Simulation summary

Within HSE06, the Al_Si-Cr_i complex in diamond cubic Si in Fd-3m, #227 (in its lowest form at each charge) is found to have a relaxation volume (charge 0) of 12.8 Å³, a slope of the formation energy with tensile biaxial strain in the (001) plane (charge 0) of -98 meV/%, a slope of the formation energy with tensile strain under uniaxial stress along [110] (charge 0, minimum over orientations) of -53 meV/% and a slope of the formation energy with tensile strain under uniaxial stress along [110] (charge 0, maximum over orientations) of -39 meV/%. Within DD-r2SCAN, P on Si's site next to interstitial N in 4H-SiC in P63mc (in its lowest form at each charge) (remark: the pair may not be bound; not checked against measurements) is found to have a relaxation volume (charge +2, Fermi level at the valence band top) of 8.1 Å³, a relaxation volume (charge +2, Fermi level at the conduction band bottom) of 9.1 Å³, a slope of the formation energy with tensile biaxial strain in the (001) plane (charge +2, Fermi level at the valence band top) of -305 meV/%, a slope of the formation energy with tensile strain under uniaxial stress along [100] (charge +2, Fermi level at the valence band top, minimum over orientations) of -190 meV/% and a slope of the formation energy with tensile strain under uniaxial stress along [100] (charge +2, Fermi level at the valence band top, maximum over orientations) of -26 meV/%. The In_Hf-S_O complex in monoclinic HfO2 (in its lowest form at each charge) was studied in HSE06 (remark: not checked against measurements), where its relaxation volume (charge -1, Fermi level at the valence band top) equals 9.1 Å³, its relaxation volume (charge -1, Fermi level at the conduction band bottom) equals 9.1 Å³, its slope of the formation energy with tensile biaxial strain in the (001) plane (charge -1, Fermi level at the valence band top) equals -313 meV/% and its slope of the formation energy with tensile strain under uniaxial stress along [100] (charge -1, Fermi level at the valence band top) equals -73 meV/%. Within DD-r2SCAN, the Sn_Ga-V_N complex in wurtzite GaN (in its lowest form at each charge) (remark: not checked against measurements) is found to have a relaxation volume (charge +1, Fermi level at the valence band top) of 4.8 Å³, a relaxation volume (charge +1, Fermi level at the conduction band bottom) of 10.8 Å³, a slope of the formation energy with tensile biaxial strain in the (001) plane (charge +1, Fermi level at the valence band top) of -100 meV/%, a slope of the formation energy with tensile strain under uniaxial stress along [100] (charge +1, Fermi level at the valence band top, minimum over orientations) of -80 meV/% and a slope of the formation energy with tensile strain under uniaxial stress along [100] (charge +1, Fermi level at the valence band top, maximum over orientations) of 22 meV/%. Within DD-r2SCAN, the Ge_C-C_i complex in C in Fd-3m, #227 (in its lowest form at each charge) (remark: the spin is unsure) is found to have a relaxation volume (charge 0) of 21.3 Å³, a slope of the formation energy with tensile biaxial strain in the (001) plane (charge 0, minimum over orientations) of -1305 meV/%, a slope of the formation energy with tensile biaxial strain in the (001) plane (charge 0, maximum over orientations) of -723 meV/%, a slope of the formation energy with tensile strain under uniaxial stress along [110] (charge 0, minimum over orientations) of -693 meV/% and a slope of the formation energy with tensile strain under uniaxial stress along [110] (charge 0, maximum over orientations) of -337 meV/%. The V_Si-H_i complex in α-quartz SiO2 (in its lowest form at each charge) was studied in HSE06 (remark: depends on the cell's size; not checked against measurements), where its relaxation volume (charge +1, Fermi level at the valence band top) equals -27.8 Å³ and its relaxation volume (charge +1, Fermi level at the conduction band bottom) equals -11.0 Å³. Within HSE06, the N_O-Zr_La complex in hexagonal La2O3 in P-3m1, #164 (in its lowest form at each charge) (remark: an unsure charge correction; not checked against measurements) is found to have a relaxation volume (charge +3, Fermi level at the valence band top) of 4.8 Å³ and a relaxation volume (charge +3, Fermi level at the conduction band bottom) of 7.3 Å³. The Al_Zr-N_O complex in m-ZrO2 (in its lowest form at each charge) was studied in HSE06 (remark: not checked against measurements), where its relaxation volume (charge +3, Fermi level at the valence band top) equals 2.3 Å³ and its relaxation volume (charge +3, Fermi level at the conduction band bottom) equals 0.6 Å³. Within r2SCAN, the S_Ge-S_Ge complex in Ge-I (in its lowest form at each charge) is found to have a relaxation volume (charge +2, Fermi level at the valence band top) of 6.1 Å³, a relaxation volume (charge +2, Fermi level at the conduction band bottom) of 21.0 Å³, a slope of the formation energy with tensile biaxial strain in the (001) plane (charge +2, Fermi level at the valence band top) of -35 meV/%, a slope of the formation energy with tensile strain under uniaxial stress along [110] (charge +2, Fermi level at the valence band top, minimum over orientations) of -77 meV/% and a slope of the formation energy with tensile strain under uniaxial stress along [110] (charge +2, Fermi level at the valence band top, maximum over orientations) of 42 meV/%. The P_In-P_In complex in zinc-blende InP in F-43m, #216 (in its lowest form at each charge) was studied in DD-r2SCAN, where its relaxation volume (charge 0) equals -24.2 Å³, its slope of the formation energy with tensile biaxial strain in the (001) plane (charge 0, minimum over orientations) equals 7 meV/%, its slope of the formation energy with tensile biaxial strain in the (001) plane (charge 0, maximum over orientations) equals 168 meV/%, its slope of the formation energy with tensile strain under uniaxial stress along [110] (charge 0, minimum over orientations) equals -51 meV/% and its slope of the formation energy with tensile strain under uniaxial stress along [110] (charge 0, maximum over orientations) equals 131 meV/%. Within PBEsol, Ni_i in zircon-type HfSiO4 (in the lowest form on its migration path) (remark: not checked against measurements) is found to have a relaxation volume (charge 0) of 6.4 Å³. Within PBEsol, O_i in zinc-blende CdTe in F-43m, #216 (in the lowest form on its migration path) (remark: a rival form or path lies close; not checked against measurements) is found to have a relaxation volume (charge 0) of 13.8 Å³. Within DD-r2SCAN, the S_As-V_Ga complex in CuAu-I ordered InGaAs2 in P-4m2, #115 (an ordered alloy, in its lowest form at each charge) (remark: not checked against measurements) is found to have a relaxation volume (charge -1, Fermi level at the valence band top) of -13.7 Å³, a relaxation volume (charge -1, Fermi level at the conduction band bottom) of -29.6 Å³, a slope of the formation energy with tensile biaxial strain in the (001) plane (charge -1, Fermi level at the valence band top) of 40 meV/%, a slope of the formation energy with tensile strain under uniaxial stress along [100] of the tetragonal cell (charge -1, Fermi level at the valence band top, minimum over orientations) of 14 meV/% and a slope of the formation energy with tensile strain under uniaxial stress along [100] of the tetragonal cell (charge -1, Fermi level at the valence band top, maximum over orientations) of 26 meV/%. The C_N-Ge_Si complex in β-Si3N4 in P6_3/m, #176 (in its lowest form at each charge) was studied in r2SCAN (remark: not checked against measurements), where its relaxation volume (charge 0) equals 7.9 Å³. Within r2SCAN, the Ga_Al-Zr_Al complex in alpha-Al2O3 (in its lowest form at each charge) (remark: not checked against measurements) is found to have a relaxation volume (charge -1, Fermi level at the valence band top) of 22.0 Å³, a relaxation volume (charge -1, Fermi level at the conduction band bottom) of 14.1 Å³, a slope of the formation energy with tensile biaxial strain in the (001) plane (charge -1, Fermi level at the valence band top) of -732 meV/% and a slope of the formation energy with tensile strain under uniaxial stress along [100] (charge -1, Fermi level at the valence band top) of -258 meV/%. Within HSE06, C on N's site next to Zr on Al's site in wurtzite AlN in P63mc (in its lowest form at each charge) (remark: not checked against measurements) is found to have a relaxation volume (charge +1, Fermi level at the valence band top) of 11.2 Å³, a relaxation volume (charge +1, Fermi level at the conduction band bottom) of 18.2 Å³, a slope of the formation energy with tensile biaxial strain in the (001) plane (charge +1, Fermi level at the valence band top) of -247 meV/% and a slope of the formation energy with tensile strain under uniaxial stress along [100] (charge +1, Fermi level at the valence band top) of -88 meV/%. Within r2SCAN, Cr_i in rutile GeO2 (in the lowest form on its migration path) (remark: a rival form or path lies close; not checked against measurements) is found to have a relaxation volume (charge +3, Fermi level at the valence band top) of 19.2 Å³ and a relaxation volume (charge +3, Fermi level at the conduction band bottom) of 43.9 Å³. Ga_i in zinc-blende GaAs in F-43m, #216 (in its lowest form at each charge) was studied in HSE06, where its relaxation volume (charge +1, Fermi level at the valence band top) equals 21.0 Å³, its relaxation volume (charge +1, Fermi level at the conduction band bottom) equals 39.8 Å³, its slope of the formation energy with tensile biaxial strain in the (001) plane (charge +1, Fermi level at the valence band top) equals -109 meV/% and its slope of the formation energy with tensile strain under uniaxial stress along [110] (charge +1, Fermi level at the valence band top) equals -53 meV/%. Within HSE06, Ge_i in zircon-type ZrSiO4 (in the lowest form on its migration path) (remark: a rival form or path lies close; not checked against measurements) is found to have a relaxation volume (charge 0) of 14.6 Å³. Within r2SCAN, the C_i-V_Ti complex in Si1 Ti1 in Pnma, #62 (remark: only metastable, as the same atoms are lower as a pair) is found to have a relaxation volume (192-site supercell) of -3.8 Å³, a distance from the defect atom to the nearest Si atom of 2.01 Å, a distance from the C defect atom to the center of the vacant site of 1.51 Å and a Bader charge of the C defect atom of -2.28 e. Sc_Zn in zinc-blende ZnS (in its lowest form at each charge) was studied in r2SCAN (remark: not checked against measurements), where its relaxation volume (charge 0) equals 11.9 Å³, its slope of the formation energy with tensile biaxial strain in the (001) plane (charge 0, minimum over orientations) equals -58 meV/%, its slope of the formation energy with tensile biaxial strain in the (001) plane (charge 0, maximum over orientations) equals -25 meV/%, its slope of the formation energy with tensile strain under uniaxial stress along [110] (charge 0, minimum over orientations) equals -30 meV/% and its slope of the formation energy with tensile strain under uniaxial stress along [110] (charge 0, maximum over orientations) equals -13 meV/%. V_Ga in cubic GaSb (in its lowest form at each charge) was studied in HSE06 (remark: the spin is unsure; not checked against measurements), where its relaxation volume (charge -1, Fermi level at the valence band top) equals -22.7 Å³, its relaxation volume (charge -1, Fermi level at the conduction band bottom) equals -47.3 Å³, its slope of the formation energy with tensile biaxial strain in the (001) plane (charge -1, Fermi level at the valence band top) equals 88 meV/%, its slope of the formation energy with tensile strain under uniaxial stress along [110] (charge -1, Fermi level at the valence band top, minimum over orientations) equals 20 meV/% and its slope of the formation energy with tensile strain under uniaxial stress along [110] (charge -1, Fermi level at the valence band top, maximum over orientations) equals 66 meV/%. Within HSEsol, P on Se's site in zinc-blende ZnSe in F-43m (in its lowest form at each charge) (remark: not checked against measurements) is found to have a relaxation volume (charge +1, Fermi level at the valence band top) of 15.3 Å³, a relaxation volume (charge +1, Fermi level at the conduction band bottom) of 26.0 Å³, a slope of the formation energy with tensile biaxial strain in the (001) plane (charge +1, Fermi level at the valence band top, minimum over orientations) of -94 meV/%, a slope of the formation energy with tensile biaxial strain in the (001) plane (charge +1, Fermi level at the valence band top, maximum over orientations) of 29 meV/%, a slope of the formation energy with tensile strain under uniaxial stress along [110] (charge +1, Fermi level at the valence band top, minimum over orientations) of -53 meV/% and a slope of the formation energy with tensile strain under uniaxial stress along [110] (charge +1, Fermi level at the valence band top, maximum over orientations) of 42 meV/%. The La_Hf-Mg_Hf complex in Hf1 O4 Zr1 in Pc, #7 (an ordered alloy, in its lowest form at each charge) was studied in DD-r2SCAN (remark: the pair may not be bound; not checked against measurements), where its relaxation volume (charge -3, Fermi level at the valence band top) equals 16.4 Å³, its relaxation volume (charge -3, Fermi level at the conduction band bottom) equals 9.9 Å³, its slope of the formation energy with tensile biaxial strain in the (001) plane (charge -3, Fermi level at the valence band top) equals -278 meV/% and its slope of the formation energy with tensile strain under uniaxial stress along [100] (charge -3, Fermi level at the valence band top) equals -2 meV/%. The Zn_In-Zr_In complex in cubic In2O3 (in its lowest form at each charge) was studied in HSE06 (remark: the pair may not be bound; not checked against measurements), where its relaxation volume (charge +2, Fermi level at the valence band top) equals -1.0 Å³ and its relaxation volume (charge +2, Fermi level at the conduction band bottom) equals 10.9 Å³. Sn on P's site in zinc-blende GaP in F-43m (in its lowest form at each charge) was studied in HSE06 (remark: not checked against measurements), where its relaxation volume (charge -1, Fermi level at the valence band top) equals 15.6 Å³, its relaxation volume (charge -1, Fermi level at the conduction band bottom) equals 18.8 Å³, its slope of the formation energy with tensile biaxial strain in the (001) plane (charge -1, Fermi level at the valence band top) equals -97 meV/% and its slope of the formation energy with tensile strain under uniaxial stress along [110] (charge -1, Fermi level at the valence band top) equals -48 meV/%. Vanadium on the zinc site in wurtzite ZnO (in its lowest form at each charge) was studied in r2SCAN (remark: not checked against measurements), where its relaxation volume (charge +2, Fermi level at the valence band top) equals 6.9 Å³, its relaxation volume (charge +2, Fermi level at the conduction band bottom) equals 10.2 Å³, its slope of the formation energy with tensile biaxial strain in the (001) plane (charge +2, Fermi level at the valence band top) equals -100 meV/%, its slope of the formation energy with tensile strain under uniaxial stress along [100] (charge +2, Fermi level at the valence band top, minimum over orientations) equals -29 meV/% and its slope of the formation energy with tensile strain under uniaxial stress along [100] (charge +2, Fermi level at the valence band top, maximum over orientations) equals -20 meV/%. Interstitial N in PtAl2 in Fm-3m (having pushed one Pt off its site) was studied in r2SCAN, where its relaxation volume (192-site supercell) equals -0.1 Å³, its distance from the defect atom to the nearest Al atom equals 1.92 Å and its Bader charge of the N defect atom equals -2.47 e. Within RPBE, the Mo_Pt-V_Pt complex in Pt in Fm-3m, #225 (in the lowest form on its migration path) (remark: the same calculation in PBEsol missed its lab check) is found to have a relaxation volume of -7.6 Å³. The Be_Al-Si_Al complex in zinc-blende AlAs (in its lowest form at each charge) was studied in HSE06 (remark: not checked against measurements), where its relaxation volume (charge 0) equals -16.2 Å³, its slope of the formation energy with tensile biaxial strain in the (001) plane (charge 0, minimum over orientations) equals 79 meV/%, its slope of the formation energy with tensile biaxial strain in the (001) plane (charge 0, maximum over orientations) equals 82 meV/%, its slope of the formation energy with tensile strain under uniaxial stress along [110] (charge 0, minimum over orientations) equals 39 meV/% and its slope of the formation energy with tensile strain under uniaxial stress along [110] (charge 0, maximum over orientations) equals 40 meV/%. Within r2SCAN, Cl at a vacancy trap site in V in Im-3m, #229 (Cl next to 10 V) (remark: run without spin, though r2SCAN would give the crystal moments; rough, from a coarse k-mesh) is found to have a relaxation volume of 1.5 Å³. Within r2SCAN, I at a vacancy trap on the Si sublattice of Rh1 Si1 in Pnma, #62 (I next to 6 Rh and 4 Si) (remark: rough, from a coarse k-mesh) is found to have a relaxation volume of 12.6 Å³.